DFT (PBEsol) gives BaSeBr (Immm) a volume per atom of 35.5 Å^3/atom.
PET-OMat-S (machine-learned potential) gives Pu4As3P (Pm-3m) a volume per atom of 24.5 Å^3/atom.
SevenNet-0 (machine-learned potential) gives intermetallic Co8TiMn3Ga4 (Pm-3m) a volume per atom of 11.9 Å^3/atom.
DFT (r2SCAN) gives intermetallic Pd12AuSn3 (P4/mmm) (-1% uniaxial strain along [001]) a volume per atom of 15.9 Å^3/atom.